Calculated properties

Q: What does r²SCAN give for Sc$_{2}$Pt$_{10}$SiGe (space group I4/mmm, #139)?
A: The enthalpy of formation is -0.95 eV per atom.

Q: What does SOGGA give for Au$_{2}$C$_{3}$S$_{3}$ (space group P$\bar{1}$, #2) (remark: doubtful: it includes the strain energy of another functional's geometry)?
A: The enthalpy of formation is 0.15 eV per atom.

Q: What does GGA-PBEsol give for Sc3CoCu2 (space group Cmmm)?
A: The enthalpy of formation is -0.30 eV per atom.

Task: estimate the MACE-MPA-0+D3(BJ) (machine-learned potential) result for Cd$_{5}$Hg$_{7}$S$_{12}$ (space group Pm, #6).
Answer: enthalpy of formation -0.40 eV per atom

Task: estimate the BEEF-vdW result for SnGeSe4 (space group P21/m) (remark: doubtful: it includes the strain energy of another functional's geometry).
Answer: enthalpy of formation -0.17 eV per atom

Q: What does rVV10 give for SnPtO4 (space group C2/m)?
A: The enthalpy of formation is -1.13 eV per atom.

Q: What does PET-OMat-S (machine-learned potential) give for ZrCoSi (space group Pnma, #62)?
A: The enthalpy of formation is -0.87 eV per atom.

Q: What does OFR2 give for BaAg$_{2}$Ge$_{2}$ (space group I4/mmm, #139) (remark: doubtful: it includes the strain energy of another functional's geometry)?
A: The enthalpy of formation is -0.37 eV per atom.

Task: estimate the SOGGA result for Zr4AlC2Sb (space group P-6m2) (remark: doubtful: it includes the strain energy of another functional's geometry).
Answer: enthalpy of formation -0.79 eV per atom

Q: What does GGA-PBEsol give for Mn$_{2}$AlSi (space group I4/mmm, #139)?
A: The enthalpy of formation is -0.32 eV per atom.

Q: What does r²SCAN give for MgSnO$_{2}$ (space group Ama2, #40)?
A: The enthalpy of formation is -1.93 eV per atom.

Q: What does PET-OMAD-S (machine-learned potential) give for Sr$_{2}$MoW$_{3}$S$_{12}$ (space group C2, #5)?
A: The enthalpy of formation is -0.86 eV per atom.